Calculated properties

V6Ru5Pt (Immm) by r2SCAN => number of 3d electrons per vanadium atom in filled states 3.8, occupied V 3d band center relative to the Fermi level -2.47 eV, number of 4d electrons per ruthenium atom in filled states 7.3, occupied Ru 4d band center relative to the Fermi level -3.24 eV, number of 5d electrons per platinum atom in filled states 8.8, occupied Pt 5d band center relative to the Fermi level -4.55 eV
MoMn2GaN (P4/mmm) by r2SCAN => number of 4d electrons per molybdenum atom in filled states 5.2, occupied Mo 4d band center relative to the Fermi level -3.02 eV, number of 3d electrons per manganese atom in filled states 5.6, occupied Mn 3d band center relative to the Fermi level -3.10 eV, number of 4s electrons per gallium atom in filled states 1.2, occupied Ga 4s band center relative to the Fermi level -7.74 eV
PbTiO3 (PTO) (#9) by r2SCAN => number of 2p electrons per oxygen atom in filled states 4.9, barycentre of the filled part of the O 2p band referenced to the valence band edge E_v -2.30 eV
LaPt2Ga2 (P4/nmm) by r2SCAN => number of 5d electrons per lanthanum atom in filled states 2.0, occupied La 5d band center relative to the Fermi level -2.78 eV, number of 4f electrons per lanthanum atom in filled states 0.2, occupied La 4f band center relative to the Fermi level -2.03 eV, number of 5d electrons per platinum atom in filled states 8.9, occupied Pt 5d band center relative to the Fermi level -3.56 eV
Pd4Cu5As (C2/m) by r2SCAN => number of 4d electrons per palladium atom in filled states 9.4, occupied Pd 4d band center relative to the Fermi level -3.23 eV, number of 3d electrons per copper atom in filled states 9.8, occupied Cu 3d band center relative to the Fermi level -2.56 eV, number of 4s electrons per arsenic atom in filled states 1.7, occupied As 4s band center relative to the Fermi level -12.01 eV
Hg3ZrS2Cl6 (P21/c) by r2SCAN+rVV10 => number of 5d electrons per mercury atom in filled states 9.9, barycentre of the filled part of the Hg 5d band referenced to the valence band edge E_v -5.52 eV, number of 4d electrons per zirconium atom in filled states 2.4, number of 3p electrons per sulfur atom in filled states 4.7, barycentre of the filled part of the S 3p band referenced to the valence band edge E_v -2.14 eV, number of 3p electrons per chlorine atom in filled states 5.5
Th6Si2PTe3 (#12) by r2SCAN+rVV10 => number of 6d electrons per thorium atom in filled states 2.8, occupied Th 6d band center relative to the Fermi level -2.84 eV, number of 5f electrons per thorium atom in filled states 0.5, occupied Th 5f band center relative to the Fermi level -1.90 eV, number of 3p electrons per silicon atom in filled states 2.8, occupied Si 3p band center relative to the Fermi level -2.15 eV
Bi2Cu2InO4Se2 (#139) by r2SCAN+rVV10 => number of 6s electrons per bismuth atom in filled states 1.7, occupied Bi 6s band center relative to the Fermi level -9.63 eV, number of 6p electrons per bismuth atom in filled states 1.5, occupied Bi 6p band center relative to the Fermi level -4.65 eV, number of 3d electrons per copper atom in filled states 9.7, occupied Cu 3d band center relative to the Fermi level -2.51 eV
BaRu2O6 (#55) by r2SCAN => number of 5p electrons per barium atom in filled states 5.9, barycentre of the filled part of the Ba 5p band referenced to the valence band edge E_v -11.50 eV, number of 4d electrons per ruthenium atom in filled states 5.6, barycentre of the filled part of the Ru 4d band referenced to the valence band edge E_v -4.71 eV, number of 2p electrons per oxygen atom in filled states 4.9, barycentre of the filled part of the O 2p band referenced to the valence band edge E_v -3.80 eV
Y3Pd3Al8 (#71) by r2SCAN => number of 4d electrons per yttrium atom in filled states 2.1, occupied Y 4d band center relative to the Fermi level -2.26 eV, number of 4d electrons per palladium atom in filled states 9.3, occupied Pd 4d band center relative to the Fermi level -3.81 eV, number of 3p electrons per aluminum atom in filled states 2.2, occupied Al 3p band center relative to the Fermi level -3.03 eV
SrCa2Al2Ge2 (#71) by r2SCAN => number of 3p electrons per aluminum atom in filled states 2.6, occupied Al 3p band center relative to the Fermi level -2.61 eV, number of 4s electrons per germanium atom in filled states 1.5, occupied Ge 4s band center relative to the Fermi level -8.49 eV, number of 4p electrons per germanium atom in filled states 3.8, occupied Ge 4p band center relative to the Fermi level -2.15 eV
Mg2Ir5InSi2 (#127) by r2SCAN => number of 5d electrons per iridium atom in filled states 8.3, occupied Ir 5d band center relative to the Fermi level -2.83 eV, number of 5s electrons per indium atom in filled states 1.1, occupied In 5s band center relative to the Fermi level -6.80 eV, number of 5p electrons per indium atom in filled states 2.4, occupied In 5p band center relative to the Fermi level -3.87 eV
Hf2FeAu (#123) by r2SCAN => number of 5d electrons per hafnium atom in filled states 3.1, occupied Hf 5d band center relative to the Fermi level -2.49 eV, number of 3d electrons per iron atom in filled states 6.9, occupied Fe 3d band center relative to the Fermi level -1.96 eV, number of 5d electrons per gold atom in filled states 9.5, occupied Au 5d band center relative to the Fermi level -5.47 eV
CsCuMn2I8 (#147) by r2SCAN+U+rVV10 => number of 5p electrons per cesium atom in filled states 6.0, occupied Cs 5p band center relative to the Fermi level -7.49 eV, number of 3d electrons per copper atom in filled states 9.5, occupied Cu 3d band center relative to the Fermi level -2.79 eV, number of 3d electrons per manganese atom in filled states 5.3, occupied Mn 3d band center relative to the Fermi level -3.91 eV
CaLa2Sn2 (P4/mbm) by r2SCAN => number of 5p electrons per tin atom in filled states 3.2, occupied Sn 5p band center relative to the Fermi level -1.83 eV
KPu(PO4)2 (C2/m) by r2SCAN+U => number of 3p electrons per phosphorus atom in filled states 1.0, barycentre of the filled part of the P 3p band referenced to the valence band edge E_v -4.87 eV, number of 2p electrons per oxygen atom in filled states 4.9, barycentre of the filled part of the O 2p band referenced to the valence band edge E_v -2.78 eV